- Be4 S2 Se3 Zn1 [Imm2, no. 44]: PET-MAD-S 1.6 (machine-learned potential) G_VRH 53.13 GPa, Hill-averaged Young's modulus 130.6 GPa, isotropic Poisson ratio (VRH) 0.229, longitudinal wave velocity of the polycrystalline aggregate 6.206 km s⁻¹, polycrystalline transverse sound velocity 3.679 km s⁻¹, elastic Debye temperature θD 471.5 K
- Mo1 Si2 Zr1 [P2₁/m, no. 11]: HSE (remark: without LO-TO splitting) highest optical phonon frequency at Γ 449 cm-1